wurtzite-structure Al0.83Sc0.17N with 4.17% of its cation sites occupied by La, σ = 0, single SQS configuration, Al38Sc8La2N48 by HSE06 (remark: this method missed its lab check) → theoretical E_gap (counting any defect levels) 4.4 eV
antipolar orthorhombic (Pbca) ZrO2 doped with 3.12 cat.% Ce, σ = 0, single SQS configuration, Zr31CeO64 by PBEsol (remark: not checked against measurements) → theoretical E_gap (counting any defect levels) 2.2 eV